Simulation summary

tetragonal Fe₄Rh₅Cu in P4/mmm, No. 123 / DFT-PBEsol / second-order elastic constant C13: 177.9 GPa / second-order elastic constant C33: 298.9 GPa / second-order elastic constant C44: 119.3 GPa / maximum spin magnetic moment on a single atom: 3.231 Bohr magnetons / VRH Poisson's ratio: 0.323 / vL (polycrystal): 5.705 km s⁻¹
monoclinic Ga₄Al₄N₅As₃ in Cm, No. 8, neutral Ga monovacancy (next to 2 N), cell size N_atoms = 32 / vdW-DF-cx / density of states within about 0.4 eV of the Fermi energy: 0.157 states/eV per atom
HfZr2MoC4 in R3m, neutral Hf vacancy, 32-atom cell / DFT-r2SCAN / density of states within about 0.4 eV of the Fermi energy: 0.348 states/eV per atom
tetragonal Ba₃Cu₂O₆(101) surface in I4/mmm, No. 139, 11.5 Å thick layer / vdW-DF-cx / density of states within about 0.2 eV of the Fermi energy: 0.770 states/eV per atom
triclinic Na₂MgH₄Se₂O₁₀ in P1̄, No. 2, substitutional Cd impurity at the Na site, on 1 of 4 sublattice sites / DFT-PBEsol / cell spin magnetic moment: 1 Bohr magnetons / maximum spin magnetic moment on a single atom: 0.334 Bohr magnetons
tetragonal HfCuGe₂(100) surface in P4/nmm, No. 129, 7.5 Å thick layer / vdW-DF3-opt1 (remark: doubtful: it includes the strain energy of another functional's geometry) / surface formation energy: 1.9 J/m2
tetragonal MnFeCo₆Ga₄ in I4/mmm, No. 139 / TM / net spin moment: 0.8 μB per atom
Y3NiIn5, (10-10) film, about 13 Å thick (on the ordered crystal's own axes), with Tl for the outermost In / DFT (LDA) / density of states within about 0.2 eV of the Fermi energy: 0.555 states/eV per atom
monoclinic Zr₅N₅O₂ in C2/m, No. 12, neutral N self-interstitial, cell size N_atoms = 36 / DFT-PBEsol / density of states within about 0.4 eV of the Fermi energy: 0.095 states/eV per atom
MgSc5Cu6 in Immm / DFT-r2SCAN / density of states within about 0.4 eV of the Fermi energy: 0.638 states/eV per atom
rhombohedral CdSn₃Se₄(101̄0) surface in R3̄m, No. 166, 3.6 Å thick layer / DFT-HSE06 / calculated bandgap energy: 0.5 eV
hcp Ni(101̄1) surface, 3.7 Å thick layer / PBEsol+SOC / density of states within about 0.2 eV of the Fermi energy: 2.077 states/eV per atom / maximum spin magnetic moment on a single atom: 0.767 Bohr magnetons / maximum magnitude of the site-projected orbital moment: 0.094 Bohr magnetons
beta-TaNO, substitutional In impurity at the Ta site, on 1 of 8 sublattice sites / DFT-r2SCAN / cell spin magnetic moment: 2 Bohr magnetons / maximum spin magnetic moment on a single atom: 0.398 Bohr magnetons
monoclinic BaLaNiBiO₆ in Cm, No. 8, neutral Bi-on-La antisite defect, cell size N_atoms = 40 / r²SCAN+SOC / calculated gap between the highest occupied and lowest unoccupied levels: 0.032 eV
monoclinic Sr₇In₃O₂ in P2/m, No. 10 / DFT (LDA) / density of states within about 0.4 eV of the Fermi energy: 0.498 states/eV per atom
Mg5PdAg4, (101) film, about 13 Å thick ({510} on the underlying cubic axes), with Au for the outermost Ag / vdW-DF2 / density of states within about 0.2 eV of the Fermi energy: 0.327 states/eV per atom
CoSBr in C2/m, sheet, 1 layer / DFT-r2SCAN / ionization potential: 6.0 eV
cubic BaSrPt in F4̄3m, No. 216, substitutional Cu impurity at the Pt site, on 1 of 8 sublattice sites / PET-OMat-S (machine-learned potential) / ΔE_sub: 2.0 eV
tetragonal Sn₄GeTe₅(100) surface in I4, No. 79, 4.9 Å thick layer / PET-OMat-S (machine-learned potential) / surface formation energy: 0.2 J/m2
tetragonal CdSn₃Te₄(110) surface in P4/mmm, No. 123, 12.4 Å thick layer / DFT-HSE06 / ionization potential: 4.4 eV
Sr3PdSn3Bi2, (10-10) film, about 14 Å thick (on the ordered crystal's own axes) / WC / density of states within about 0.2 eV of the Fermi energy: 0.352 states/eV per atom
triclinic Pb₇S₄Se₃ in P1, No. 1, neutral Se-on-Pb antisite defect (site 3 of 7), cell size N_atoms = 28 / DFT-PBEsol (remark: doubtful: the cell, or its vacuum, may be too small for this result) / average outward breathing displacement of the defect's nearest neighbours: -0.113 Å
tetragonal Ti₆NbVCo₈ in I4/mmm, No. 139 / DFT-r2SCAN (remark: doubtful: it includes the strain energy of another functional's geometry) / E_mix (ref. Ti₃VCo₄ and Ti₃NbCo₄, both P4/mmm): -47.16 meV/atom
D019 Fe₃Ga, substitutional Pd impurity at the Fe site, on 1 of 18 sublattice sites / DFT-r2SCAN / unit-cell parameter a: 5.185 Å / unit cell dimension c: 4.248 Å / average distance from the dopant site to its 12 nearest neighbors: 2.634 Å / relative change in volume per atom: 1.912 %